When ScZr3In2N2 (space group P3m1) is calculated with r2SCAN, from the Fermi surface, the average plasma frequency ωp is 2.82 eV.
We ran PBEsol, from the Fermi surface on hexagonal Re2C (space group P6_3/mmc) and found that its average plasma frequency ωp is 6.22 eV.
We ran PBE, from the Fermi surface on HfBe4Zn (space group P-6m2) and found that its average plasma frequency ωp is 3.37 eV.
When monoclinic Y2WRuB4 (space group P2_1/m) is calculated with r2SCAN, from the Fermi surface, the average plasma frequency ωp is 1.86 eV.
We ran r2SCAN, from the Fermi surface on orthorhombic SrSiH (space group Cmcm) and found that its average plasma frequency ωp is 3.63 eV.
We ran r2SCAN, from the Fermi surface on hexagonal Mn2P and found that its average plasma frequency ωp is 2.53 eV.
When ThPt2Si2 (space group P4/nmm) is calculated with r2SCAN, from the Fermi surface, the average plasma frequency ωp is 4.06 eV.
When orthorhombic RuP3 (space group Pnma) is calculated with r2SCAN, from the Fermi surface, the average plasma frequency ωp is 2.19 eV.